According to LDA, Ag_Cd (3-fold site) in KCd₄P₃ (R3̄m) (biaxial ε∥ = -3% on (0001), 6.25% Ag) (remark: doubtful) has a net μ_spin per cell of 0.002 μ_B and a largest local spin magnetic moment μ_spin of 0.000 μ_B.
At the PBE level, a (112̄0) slab of ordered Mg₀.₅Zn₀.₅S (R3m) (3.9 Å slab) (remark: doubtful: it includes the strain energy of another functional's geometry) shows a surface energy per unit area of 0.40 J m-2.
At the PBEsol level, a (010) slab of SnGeSi₄ (Imm2) (6.0 Å thick hydrogen-passivated film) shows a calculated VBM–CBM gap of 0.91 eV.
At the PET-MAD-S 1.6 (machine-learned potential) level, the (110) surface of ScAlN2 (P4/mmm) (4.3 Å film) shows a surface energy per unit area of 1.27 J m-2.
According to LDA, ordered Mg₀.₅Zn₀.₅Al₂O₄ (F4̄3m) has a density of 4.201 g/cc, a mean distance to the closest neighbouring atom of 1.903 Å, a unit cell dimension a of 8.014 Å, a Mg–neighbour distance averaged over the 4 closest atoms of 1.923 Å and a Zn–neighbour distance averaged over the 4 closest atoms of 1.925 Å.
At the PBEsol level, a (112̄0) slab of AuInSn (R3̄m) (4.7 Å slab) shows a surface energy per unit area of 0.64 J m-2.
At the optB88-vdW level, Sn_Sb (site 1 of 2) in GeSb₂Se₄ (R3m) (1 out of 8) shows a calculated largest eigenvalue gap in the neighborhood of the Fermi level of 0.377 eV and a calculated occupied-unoccupied gap of 0.000 eV.
According to HSE06@PBE, a sheet of 2H-WTe2 (P63/mmc) (1 layer) has an electron affinity of 3.16 eV.
At the PW91 level, AgS (C2/c) shows a formation enthalpy of -0.01 eV per atom.
According to PBE, TiRuIr₂O₈ (Pmmm) has a density of states within about 0.4 eV of the Fermi energy of 0.521 states/eV per atom.
According to PBE+D3(BJ), a two-dimensional crystal of 3R-tantalum disulphide (R3m) (N = 4 layers) has a cleavage energy of 0.58 J m-2.
According to PBE, Ge_Ga in magnesium gallium oxide (I4₁/amd) (1 out of 8) has an energy of substitution of 2.34 eV.
At the rSCAN level, Al substituting for Ge (site 6 of 7) in SiMo4Ge7 (Pm) (14.3% Al) shows a density of states within about 0.4 eV of the Fermi energy of 0.272 states/eV per atom.
At the r2SCAN level, Sc substituting for Hf in HfNbAlC (P-3m1) (25% Sc) shows a unit cell dimension a of 3.185 Å, a cell length c of 14.20 Å, a mean dopant–neighbour distance over the 3 closest atoms of 2.277 Å and a change in average atomic volume of 0.676 %.
According to LDA, Mo6MnFeAl4 (I4mm) (remark: doubtful: it includes the strain energy of another functional's geometry) has a formation enthalpy of -0.14 eV per atom.
At the PBEsol level, a (010) slab of ordered LiGa₀.₅Al₀.₅O₂ (C2/m) (4.3 Å slab) shows an electron affinity of 3.31 eV.
At the PBE level, ordered Si₀.₅Sn₀.₅ (Cm) (remark: doubtful) shows a density of states within about 0.2 eV of the Fermi energy of 0.066 states/eV per atom.
At the LDA level, a (110) slab of Ti₂AgCu (P4mm) (4.5 Å slab) (remark: doubtful: it includes the strain energy of another functional's geometry) shows a surface energy per unit area of 1.98 J m-2.
According to PBEsol, a (110) slab of CaLaCd₂ (Fm3̄m) (8.1 Å slab) has a work function φ of 3.27 eV.
According to r2SCAN, a (010) slab of TaWMoP₃ (Amm2) (6.5 Å slab) has a density of states within about 0.2 eV of the Fermi energy of 0.650 states/eV per atom.
According to r²SCAN+rVV10, a neutral I vacancy (next to 1 Ag and 3 Cu) in AgCuI2 (P3m1) (36-atom cell, from the pure elements) has an energy of formation of 3.94 eV.
At the PBE+D3(BJ) level, a two-dimensional crystal of Zr₂TiSnN₄Cl₄ (Fmm2) (N = 2 layers) shows an ionization energy of 6.61 eV.
According to LDA, a neutral Sn-on-Se antisite in a sheet of Sn2SeS3 (36-atom cell) (remark: doubtful) has an ionization energy of 5.72 eV.
At the PET-MAD-S 1.6+D3(BJ) (machine-learned potential) level, ZnSnS3 (R3c) shows a V/N of 19.8 Å³/atom.